Calculated properties

[HSE06-D3(BJ)//r2SCAN+rVV10] hydroxylated monoclinic HfO2(-111) surface with 2.3 terminal and 2.3 bridging OH groups per nm², reaction O-H* + MoCl5 → O-MoCl4* + HCl (with that O pulled off the surface), lateral cell area: 1.31 nm² (remark: r2SCAN+rVV10 missed its lab check on barriers; a lower path may exist; includes a rearrangement of the surface; other bonds change too): activation barrier from the adsorbed state = 1.38 eV
[transition-state theory on rev-vdW-DF2//r2SCAN+rVV10] clean (110) surface of tungsten, reaction C2F3O* + H2O → C2HF3O + OH* at a full inhibitor layer of CF3COOH (bound by CF3COOH → C2OF3* + O* + ½ H2; 3.4 per nm²), 1.48 nm² supercell, gas pressure 10 Pa (remark: r2SCAN+rVV10 missed its lab check on layers' densities and losses; the loss may only thin the layer): log10 of the net rate per site in s⁻¹ at 150 °C, for this reaction in the absence of competing ones = -1.2, log10 of the net rate per site in s⁻¹ at 250 °C, for this reaction in the absence of competing ones = -0.2, log10 of the net rate per site in s⁻¹ at 350 °C, for this reaction in the absence of competing ones = -0.1, log10 of the net rate per site in s⁻¹ at 450 °C, for this reaction in the absence of competing ones = 0.0
[transition-state theory on r2SCAN+rVV10] OH-terminated amorphous SiO2 (4.1 OH nm⁻²), reaction CoCp(CO)2 → Co(C5H5)(CO)* + CO (CoCp(CO)2 = dicarbonyl(cyclopentadienyl)cobalt) at a full inhibitor layer of bis(dimethylamino)dimethylsilane (bound by SiMe2(NMe2)2 + H* → SiC4H12N* + C2H7N; 2.1 per nm²), less one molecule per cell,, 1.45 nm² supercell, gas pressure 10 Pa (remark: not checked against measurements; one patch of a glass that a learned potential made; the reference layer relaxed to a lower form; the slab has a lower form; with estimated vibrations): log10 of the pre-exponential factor for the reaction from the adsorbed state in s⁻¹ at 250 °C = 13.1, decadic logarithm of the rate coefficient in s⁻¹ for reaction out of the adsorbed state at 250 °C = -7.2
[transition-state theory on rev-vdW-DF2//r2SCAN+rVV10] TiN (100), bare, reaction [C6H5N]H* + LaCp3 → [C6H5N]La(C5H5)2* + CpH (LaCp3 = tris(cyclopentadienyl)lanthanum) at a full inhibitor layer of aniline (bound by aniline → C6H6N* + ½ H2; 4.5 per nm²), less one molecule per cell,, 1.78 nm² supercell, gas pressure 10 Pa (remark: not checked against measurements; from a constrained structure, not a true saddle; the final products' energy is unknown; with estimated vibrations): log10 of the net rate per site in s⁻¹ at 150 °C, for this reaction in the absence of competing ones = -26.4, log10 of the net rate per site in s⁻¹ at 250 °C, for this reaction in the absence of competing ones = -21.6, log10 of the net rate per site in s⁻¹ at 350 °C, for this reaction in the absence of competing ones = -18.2
[transition-state theory on rev-vdW-DF2//r2SCAN+rVV10] clean (0001) surface of ruthenium, reaction Hf(NMe2)4 → Hf(NMe2)3* + NMe2* (Hf(NMe2)4 = tetrakis(dimethylamido)hafnium) at a full inhibitor layer of 1-hexene (bound by BuCHCH2 → C6H11* + ½ H2; 4.4 per nm²), less one molecule per cell,, 1.57 nm² supercell, gas pressure 10 Pa (remark: not checked against measurements; a structure isn't fully relaxed; from a constrained structure, not a true saddle; the final products' energy is unknown; the inhibitors move aside, over an unknown barrier; with estimated vibrations): log10 of the net rate per site in s⁻¹ at 150 °C, for this reaction in the absence of competing ones = -28.8, log10 of the net rate per site in s⁻¹ at 250 °C, for this reaction in the absence of competing ones = -24.6, log10 of the net rate per site in s⁻¹ at 350 °C, for this reaction in the absence of competing ones = -21.7